Computed values

r2SCAN+rVV10 on rev-vdW-DF2 geometries run on bare Ag(111) substrate, ordered monolayer of the carboxylic acid C7H6O2 (R-COOH → RCOO* + ½ H2, R = phenyl), surface density 4.63 molecules per nm², 2 in each cell (remark: this kind of calculation missed its lab check; such changes were mostly too negative) finished: ΔΦ = -0.72 eV